DFT results

When GeO2 (I41/amd) is calculated with DFT-r2SCAN, the D_calc is 5.60 g/cm^3, the decomposition energy ΔEd (compound minus competing phases) is 83 meV atom⁻¹ and the cohesive energy is 4.92 eV atom⁻¹. Measurements on GeO2 (phase not stated) find a cohesive energy of 5.01 eV per atom (heats of formation). Measurements on GeO2 (rutile, P42/mnm) find a density of 6.2777 g/cm³ (298 K, X-ray density).

We ran r2SCAN+rVV10 on rock salt ScN and found that its calculated Eg is 0.30 eV. Experimentally, ScN (Fm-3m) has a band gap of 0.9 eV.

We ran DFT (LDA) on tantalum telluride (TaTe2) (P63/mmc) and found that its D_calc is 9.73 g/cm^3 and its electronic DOS g(EF) is 0.78 per eV per atom. Experiment gives TaTe2 (monoclinic, C2/m) a density of 9.16 g/cm³.

We ran r2SCAN+rVV10 on indium chromium sulfide (InCrS2) (Cm) and found that its average volume per atom is 20.8 A^3/atom.

When SrTeO3 (P1) is calculated with DFT-r2SCAN, the magnetic moment per atom is 0.00 μB/atom.

When the Pd-Pb compound PdPb2 (I4/mcm) is calculated with DFT-r2SCAN, the D_calc is 12.20 g/cm^3, the decomposition energy ΔEd (compound minus competing phases) is -3 meV atom⁻¹, the cohesive energy is 3.46 eV atom⁻¹ and the electronic DOS g(EF) is 0.50 per eV per atom.

When zirconium bromide (ZrBr4) (Cmmm) is calculated with r2SCAN+rVV10 (remark: without LO-TO splitting), the ω_max(Γ) is 280 cm⁻¹.

When lead magnesium indium oxide (Pb4MgIn2O8) (P-1) is calculated with DFT-HSE06, the calculated Eg is 1.77 eV.

We ran DFT-r2SCAN on lanthanum palladium arsenide (LaPd2As2) (I4/mmm) and found that its magnetic moment per atom is 0.00 μB/atom.

We ran DFT-r2SCAN on LiCaAlF6 (P-31c) and found that its D_calc is 3.00 g/cm^3, its decomposition energy ΔEd (compound minus competing phases) is -19 meV atom⁻¹ and its cohesive energy is 5.26 eV atom⁻¹. When it is measured, the density is 2.99 g/cm³ (trigonal, 300 K).

We ran DFT-PBEsol on strontium lanthanum nitride (Sr2LaN2) (R-3m) and found that its magnetic moment per atom is 0.00 μB/atom.

We ran DFT-r2SCAN on La2SrH4O2 (I4/mmm) and found that its electron density-of-states effective mass is 3.31 m₀, its electron effective mass in the lightest direction is 1.20 m₀, its effective electron mass mn* in the direction of largest mass is 31.63 m₀, its vertical energy gap from the conduction band edge to the next band up is 0.11 eV, its m*_DOS,h is 0.58 m₀ and its effective hole mass mh* along the direction of smallest mass is 0.54 m₀.

When Cu2SbAsS4 (P21/c) is calculated with DFT-r2SCAN, the heat of formation is -0.28 eV atom⁻¹.

When B2 ZnTb is calculated with DFT-PBEsol, the direction-averaged CLTE (PBEsol, full QHA, T = 300 K) is 13.1 10⁻⁶/K and the absolute value of the thermal pressure coefficient at 300 K (PBEsol) is 2.40 MPa/K.

When RbBF4 (I41/amd) is calculated with DD-r2SCANH with spin-orbit coupling, the bandgap difference (lowest direct − fundamental, DD-r2SCANH) is 0.00 eV.

When the Li-Y-Al compound LiYAl2 (F-43m) is calculated with DFT-r2SCAN, the average volume per atom is 18.7 A^3/atom.

We ran DFT (LDA) on LiGeSb (F-43m) and found that its D_calc is 5.68 g/cm^3 and its electronic DOS g(EF) is 0.12 per eV per atom.

We ran DFT-r2SCAN on TiMo2Al (Fm-3m) and found that its D_calc is 7.19 g/cm^3, its decomposition energy ΔEd (compound minus competing phases) is 331 meV atom⁻¹, its cohesive energy is 4.86 eV atom⁻¹ and its electronic DOS g(EF) is 1.43 per eV per atom.

When the Zr-Rh-Bi compound ZrRhBi (F-43m) is calculated with r2SCAN+rVV10, the magnetic moment per atom is 0.00 μB/atom.

We ran r2SCAN+rVV10 on TlScS2 (P-3m1) and found that its D_calc is 5.62 g/cm^3 and its cohesive energy is 4.75 eV atom⁻¹.

We ran the Bethe-Salpeter equation (on r2SCAN's bands) on ZnZrB2O6 (R-3) (gap: G0W0) and found that its Bethe-Salpeter binding energy Eb of the first singlet exciton is 1.023 eV, its first bright exciton energy above S1 is 0.000 meV, its energy difference ΔE between the first non-dark singlet state and the lowest singlet state is 0.000 meV, its total oscillator strength of the first bright excitonic transition is 0.33 per nm³, its oscillator strength f of the lowest-energy bright exciton, maximized over light polarization is 1.0 per nm³ and its exciton singlet–triplet splitting is 130.7 meV.

We ran r2SCAN+rVV10 on CuIn2Te3Br (P1) and found that its D_calc is 5.45 g/cm^3, its decomposition energy ΔEd (compound minus competing phases) is 72 meV atom⁻¹ and its cohesive energy is 3.04 eV atom⁻¹.

When Zr6RuBi2 (P-62m) is calculated with DFT-PBEsol, the logarithmic average phonon frequency ω_log is 11.1 meV, the λL (clean limit) is 90 nm, the superconducting coherence length in the clean limit is 36 nm, the Fermi-surface variation of the superconducting energy gap Δ is 45 % and the λ⟨ω²⟩ is 158 meV².

When calcite-type ScBO3 is calculated with DFT-HSE06, the calculated minimum direct band gap is 6.34 eV.

We ran DFT-r2SCAN on iron tin antimonide (Fe3Sn2Sb) (P6/mmm) (remark: the magnetic order is undecided) and found that its largest atomic magnetic moment is 2.72 Bohr magnetons, its net magnetization is 0.83 T, its absolute spin polarisation at the Fermi level is 8 % and its E(lowest non-FM order) − E(FM) is 1 meV per magnetic atom.

We ran r2SCAN+rVV10 on Nb2Cs2OSe5 (P21) and found that its heat of formation is -1.39 eV atom⁻¹.

When LiRaBr3 (Pm-3m) is calculated with r2SCAN+rVV10 (remark: without LO-TO splitting), the ω_max(Γ) is 276 cm⁻¹.

We ran DFT-HSE06 on BiSI (Pnma) and found that its calculated Eg is 2.42 eV. In the lab, it shows an optical gap of 1.64 eV (optical absorption).

When ScSiS (P4/nmm) is calculated with DFT-PBEsol, the 300 K nanowire resistivity for a square cross section 8 nm on a side is 23.8 μΩ·cm.

We ran DFT-HSE06 on K2TiB2O6 (R-3m) and found that its average volume per atom is 12.0 A^3/atom.

We ran DFT-r2SCAN on the V-Fe-Co compound VFeCo (I4mm) and found that its heat of formation is -0.10 eV atom⁻¹.

When silver niobium sulfide (Ag3NbS4) (P-43m) (temperature: 600, bands: hse06, doping: 21) is calculated with Boltzmann transport at a constant relaxation time (r2SCAN's bands fitted to HSE06's, with spin-orbit coupling), the Seebeck coefficient at 600 K and an electron concentration of 10²¹ cm⁻³ in the constant relaxation time approximation is -129 uV/K, the conductivity effective mass m*c at 600 K for an electron concentration of 10²¹ cm⁻³ is 2.26 m₀, the Nv*K* (n-type, n = 10²¹ cm⁻³, T = 600 K) is 1.1, the power factor S²σ at optimal electron doping at 600 K for a relaxation time of 10 fs is 23.3 μW/(cm K²), the doping-optimised n-type power factor along the most favourable axis at 600 K for a 10 fs scattering time is 23.3 μW/(cm K²) and the peak σS² along the most favorable axis relative to σS² along the least favorable axis at equal n-type doping (600 K) is 1.0.